Calculated properties

At the r²SCAN level, the LaNiAg(210) surface (space group Pnma) (no spin) shows a work function Φ of 3.14 eV.

According to r²SCAN, the BaPd₃Ga₂(101̄1) surface (space group P6/mmm) has a work function Φ of 3.54 eV.

According to r2SCAN+rVV10, the Hf₃O(112̄6) surface (space group R3̄c) has a work function Φ of 3.54 eV.

At the r2SCAN+rVV10 level, the Sr₂RuN₂(001) surface (space group I4/mmm) shows a work function Φ of 1.62 eV.

At the r2SCAN+rVV10 level, the Sc₄AsTe₃(101̄0) surface (space group P6₃/mmc) shows a work function Φ of 3.72 eV.

According to r2SCAN+rVV10, the (010) surface of Bi23AuTe24Se24 (space group Cm) has a work function Φ of 4.60 eV.

At the r²SCAN level, the Sc₂RuZn₃(112̄3) surface (space group R3̄m) shows a work function Φ of 3.82 eV.

At the r2SCAN+rVV10 level, the Ti₆ON₂(21̄1̄2) surface (space group P3̄1m) shows a work function Φ of 3.21 eV.

At the r²SCAN level, the BaBi₃(001) surface (space group C2/m) shows a work function Φ of 2.84 eV.

At the r²SCAN level, the Mn₂Fe₂₁B₆(111) surface (space group Fm3̄m) shows a work function Φ of 4.22 eV.

At the r²SCAN level, the thorium hexaboride(111) surface (space group Pm3̄m) shows a work function Φ of 3.47 eV. In experiments on ThB6 (Pm-3m), the work function is 2.92 eV (thermionic emission).

According to r²SCAN, the (103) surface of ZrVW (space group Imma) has a work function Φ of 3.71 eV.